Mg4ZnHg3F8 [R-3m]; DFT-r2SCAN; density 5.670 g/cm³; mean distance to the nearest neighbour 2.272 Å; lattice constant a 6.156 Å; lattice constant c 24.53 Å; mean distance from Hg to its 12 nearest neighbours 3.353 Å; mean distance from Zn to its 12 nearest neighbours 3.353 Å